crystal; space group; system; functional; remark; result
the reaction Al(CH3)3* → Al(CH3)2* + CH3* on Al-terminated Al3Ti(110); -; -; optB88-vdW//rev-vdW-DF2; "the same calculation in rev-vdW-DF2 missed its lab check; no saddle, as the path falls straight to the products; further bonds break past the saddle; the top lies below the separated reactants or products"; "barrier along the proposed path, relative to the adsorbed reactant -0.07 eV; E_max(proposed path) − E(gas-phase reactant) -0.96 eV"
clean Si(100)-p(2×2) surface with asymmetric dimers; -; "C atom (in C6H18N3Sn; bonded to 3 H and N; one of 6 alike) of reacted Sn(NMe2)4 (split into C6H18N3Sn (on Si) and C2H6N (on Si)), adsorbed at an areal density of 0.85/nm²"; r2SCAN ΔSCF on r2SCAN+rVV10 geometries; "not checked against measurements; other products may be lower"; "ΔEB(C 1s) vs. gas-phase Sn[N(CH3)2]4 (C bonded to 3 H and N) -0.13 eV; initial-state shift ΔE_init(C 1s) relative to C bonded to 3 H and N in a free Sn(NMe2)4 molecule 1.68 eV; final-state (screening) part of the C 1s shift (relative to C bonded to 3 H and N in gaseous Sn(NMe2)4) -1.81 eV"
gas-phase dissociative electron attachment e⁻ + InMe(NHMe) → InMe⁻ + NHMe; -; -; PBE0-D3(BJ)//ωB97X-D3(BJ); not checked against measurements; thermodynamic energy threshold E_thr at 0 K 1.06 eV
CHC(O)CCO adsorbed on Ir(211); -; -; rev-vdW-DF2; -; "closest C(ads)–Ir(surf) contact 2.05 Å; C–H bond length in the adsorbate 1.10 Å; r_max(C–C), adsorbate-internal bonds 1.52 Å; longest C-O bond length in the adsorbate 1.22 Å"
gas-phase reaction Ni(PMe3)2 → Ni(PMe3) + PMe3; -; -; ωB97M(2)//PBE0-D3(BJ); "this method missed its lab check; a ground state's spin is unsure"; bond strength as the dissociation enthalpy at T = 298 K 222.6 kJ mol⁻¹
layer of Ti* adatoms on Si-terminated TiSi(210) (axis convention b < c < a); -; 0.97 nm² surface supercell; rev-vdW-DF2; not checked against measurements; "mean formation energy per adsorbate at 1.0 per nm², against Ti(s) 1.12 eV; mean formation energy per adsorbate at 16.4 per nm², against Ti(s) 0.25 eV"
a 3-atom Sb cluster on bare β-Mo2N(001); -; lowest form found, unreacted with the surface; RPBE; the same calculation in r2SCAN+rVV10 missed its lab check; "energy gain per atom on clustering of isolated adatoms (positive if clustering is favorable) -0.59 eV; energy to remove one atom from the cluster as an isolated adatom -0.18 eV; binding energy per atom relative to free atoms (positive = bound) 3.23 eV"
surface reaction Me-amd(ads) + N2H4(ads) → HMe-amd(ads) + NH2NH(ads) on Ni(111); -; HMe-amd: N,N'-dimethylacetamidine, Me-amd: N,N'-dimethylacetamidinate; optB88-vdW//rev-vdW-DF2; not checked against measurements; reaction energy with each species adsorbed separately -0.18 eV
Mo(N(CH3)2)4 adsorbed on Mo(110) precovered with 14.3 Si per nm²; -; 1.75 nm² surface supercell; rev-vdW-DF2; includes a transfer of charge that depends on the cell, and is probably overstated; "net charge of the adsorbed species by Bader analysis 0.48 e; ΔΦ_ads -1.64 eV; largest harmonic frequency of the adsorbed species 3015 cm⁻¹"
rhombohedral Sr2N; R-3m; structure optimized with r2SCAN; LAK; without dispersion, so weakly bound layers or chains may lie too far apart; vF (Fermi-surface average) 5.33 ×10⁵ m/s
a-In–Ga–Zn–O with cation ratio In:Ga:Zn = 2:1:1; -; "Ga atom (bonded to 4 O; 3.31 Å from the defect) at an O vacancy (charge +2; the missing O was bonded to 2 Ga and 1 Zn; nearest metals Zn at 2.0 Å, Ga at 2.2 Å, Ga at 2.3 Å, Ga at 2.5 Å and Ga at 3.3 Å)"; LAK on r2SCAN geometries; "such values missed their lab check; a learned potential made the glass"; ⁷¹Ga NMR quadrupolar coupling parameter C_Q 11.6 MHz
HfZrO4; P21; interstitial N, an ordered alloy; r2SCAN with HSE06 band edges; "a lower state may be missing; a further charge may be stable"; "highest stable defect charge state 3 e; minimum stable charge q_min -3 e"